Simulation summary

PdAuCuSn2, (11-20) film, about 9 Å thick (on the ordered crystal's own axes) | hybrid DFT (HSE06) | density of states within about 0.2 eV of the Fermi energy: 0.297 states/eV per atom
PdNi5 (P-3m1, no. 164) | DFT (PBEsol) | density of states within about 0.4 eV of the Fermi energy: 1.503 states/eV per atom | degree of spin polarisation around E_F: -64.55 % | Voigt–Reuss–Hill shear modulus: 97.74 GPa | Hill-averaged Young's modulus: 255.6 GPa | C11: 375.8 GPa | C12: 157.2 GPa
BaRhCu2, film with its surfaces parallel to the (11-20) planes, slab thickness of about 8 Å, indexed in the ordered cell, Cu atoms nearest the surface replaced with Ag | DFT (LDA) | density of states within about 0.2 eV of the Fermi energy: 0.581 states/eV per atom
B3NPAs (Cm), (010) surface, 7.4 Å film | DFT (PBEsol) | calculated VBM–CBM gap: 1.05 eV
WMoS3Se (P-6m2, no. 187), Ti(W) center (site 2 of 2), 1 in every 6 substituted | rVV10 (remark: doubtful) | total spin moment m_s of the cell: 0.241 Bohr magnetons | maximum local spin moment: 0.063 Bohr magnetons
In4AlP3Sb2 (I-4m2, no. 119) | hybrid DFT (HSE06) | calculated VBM–CBM gap: 0.91 eV
(100)-oriented AgCuSb surface (I4/mmm, no. 139), t_film = 4.2 Å | DFT (PBEsol) | density of states within about 0.2 eV of the Fermi energy: 0.349 states/eV per atom
Al5P2AsSb2 (Imm2, no. 44) | optB86b-vdW | calculated largest gap near E_F: 0.757 eV | calculated energy gap between occupied and unoccupied states: 0.757 eV
CuIn2PSe2 (I-4m2, no. 119), Cd(Cu) center, 1 in every 5 substituted | vdW-DF-C09 (remark: doubtful: it includes the strain energy of another functional's geometry) | energy of substitution: -0.14 eV
Cd2Zn4STe5 (P1), neutral S-on-Te antisite (site 4 of 5), 24-atom cell | PBEsol+D3(BJ) | calculated largest gap near E_F: 0.988 eV | calculated energy gap between occupied and unoccupied states: 0.988 eV
V2FeNiSn2 (I-42d, no. 122), Sn(V)^{0} center, supercell size: 24 atoms | DFT (PBEsol) (remark: doubtful: the moment doesn't fit the electron count, so bands are partly filled on this k-mesh) | total spin moment m_s of the cell: 0.589 Bohr magnetons | maximum local spin moment: 0.217 Bohr magnetons
FePtNi (P4mm, no. 99), V(Pt)^{0} center (next to 5 Fe and 8 Pt), relative to the pure elements, supercell of 24 atoms | SevenNet-l3i5 (machine-learned potential) | defect formation enthalpy ΔH_f: 1.25 eV